1. Pt₄ScCa₂Si₃ (P-4m2, #115): r2SCAN shear modulus 34.6 GPa, Young's modulus 95.1 GPa, Poisson ratio 0.37, density 8.96 g/cm³, hydrostatic bulk modulus 124 GPa, universal anisotropy index 0.99
2. Na₆O₉S₂ (Fm-3m, #225): r2SCAN shear modulus 24.0 GPa, Young's modulus 61.8 GPa, Poisson ratio 0.29, density 2.58 g/cm³, hydrostatic bulk modulus 48.7 GPa, universal anisotropy index 0.09
3. IrNb₁₄Ta (Cmmm, #65): r2SCAN shear modulus 29.3 GPa, Young's modulus 83.6 GPa, Poisson ratio 0.43, density 9.83 g/cm³, hydrostatic bulk modulus 187 GPa, universal anisotropy index 2.9
4. TbSF (P4/nmm, #129): r2SCAN shear modulus 62.8 GPa, Young's modulus 160 GPa, Poisson ratio 0.27, density 7.12 g/cm³, hydrostatic bulk modulus 117 GPa, universal anisotropy index 0.12; vs observed: density = 7.04 g/cm³ (tetragonal PbFCl type, X-ray density)
5. AuZr₂HfN (P4/mmm, #123): r2SCAN shear modulus 85.1 GPa, Young's modulus 220 GPa, Poisson ratio 0.29, density 11 g/cm³, hydrostatic bulk modulus 175 GPa, universal anisotropy index 0.35
6. C₅H₁₂CuN₂O₄ (P-1, #2): r²SCAN+rVV10 shear modulus 7.4 GPa, Young's modulus 19.3 GPa, Poisson ratio 0.31, density 1.92 g/cm³, hydrostatic bulk modulus 16.7 GPa, universal anisotropy index 1.2
7. Sn₂Rh₂Hf (Pmmn, #59): r2SCAN shear modulus 42.3 GPa, Young's modulus 115 GPa, Poisson ratio 0.36, density 10.6 g/cm³, hydrostatic bulk modulus 142 GPa, universal anisotropy index 0.74
8. Ru₃HfSc₂ (P-3m1, #164): r2SCAN shear modulus 75.3 GPa, Young's modulus 197 GPa, Poisson ratio 0.31, density 9.63 g/cm³, hydrostatic bulk modulus 172 GPa, universal anisotropy index 0.43
9. MnRh2Pt (P4/mmm): r2SCAN shear modulus 114 GPa, Young's modulus 291 GPa, Poisson ratio 0.28, density 13.4 g/cm³, hydrostatic bulk modulus 222 GPa, universal anisotropy index 0.58
10. La₆AsP₅ (C2/m, #12): r²SCAN+rVV10 shear modulus 47.8 GPa, Young's modulus 119 GPa, Poisson ratio 0.24, density 5.26 g/cm³, hydrostatic bulk modulus 77.0 GPa, universal anisotropy index 0.65
11. V₄Co₃CaO₁₂ (P1, #1): r²SCAN+U shear modulus 102 GPa, Young's modulus 264 GPa, Poisson ratio 0.29, density 5.11 g/cm³, hydrostatic bulk modulus 211 GPa, universal anisotropy index 0.13
12. Zn₄Rh₅Co (P4/mmm, #123): r2SCAN shear modulus 84.6 GPa, Young's modulus 223 GPa, Poisson ratio 0.32, density 10.5 g/cm³, hydrostatic bulk modulus 201 GPa, universal anisotropy index 0.82
13. CrNiO₃ (P-1, #2): r²SCAN+U shear modulus 99.6 GPa, Young's modulus 257 GPa, Poisson ratio 0.29, density 5.50 g/cm³, hydrostatic bulk modulus 202 GPa, universal anisotropy index 0.08
14. Ru2Ge3 (Pbcn): r2SCAN shear modulus 105 GPa, Young's modulus 264 GPa, Poisson ratio 0.26, density 9.19 g/cm³, hydrostatic bulk modulus 185 GPa, universal anisotropy index 0.06; vs observed: density = 9.23 g/cm³ (orthorhombic Ru2Ge3 type, X-ray density)
15. Cr₃Ta₂Ge (P6₃/mmc, #194): r2SCAN shear modulus 137 GPa, Young's modulus 346 GPa, Poisson ratio 0.27, density 11.8 g/cm³, hydrostatic bulk modulus 246 GPa, universal anisotropy index 0.03
16. In₃Mn₂Hf₃ (P-62m, #189): r2SCAN shear modulus 49.1 GPa, Young's modulus 125 GPa, Poisson ratio 0.28, density 10.4 g/cm³, hydrostatic bulk modulus 91.5 GPa, universal anisotropy index 2.0